Computed values

| Compound | Symmetry | Method | Heat of formation [eV atom⁻¹] |
|---|---|---|---|
| Ta₆Co₇ | R3̄m, #166 | r²SCAN | -0.14 |